First-principles data

PBE gives a neutral Co-on-Si antisite (next to 4 Ni) in CoNi2Si6 (P-3m1) (36-atom simulation cell, with respect to the elemental phases) (remark: doubtful) a formation energy of 0.5 eV. MACE-MPA-0 (machine-learned potential) predicts that a neutral Ti monovacancy in cubic perovskite BTO (35-atom simulation cell, with respect to the elemental phases) has a formation energy of 12.9 eV.